Simulation summary

An In atom (bonded to 6 O; to 5 O without the defect; 3.35 Å from the defect) at interstitial H (charge -1; as H on metal; nearest metals Zn at 1.6 Å, In at 1.8 Å, In at 3.4 Å, In at 3.4 Å and Zn at 3.4 Å) in a-InGaZnO4 model prepared by cooling at 3 K/ps was studied in r2SCAN (remark: such values missed their lab check, which had only other elements; a learned potential made the glass; usually not the lowest form at this charge; includes a lasting rearrangement of the glass), where its C_Q(¹¹⁵In) equals 284 MHz and its electric-field-gradient (EFG) asymmetry η equals 0.48.